Y3AsS6 in Cmc21; r2SCAN with spin–orbit coupling; hole-band spin splitting: 0.00 meV; conduction-electron spin splitting: 72 meV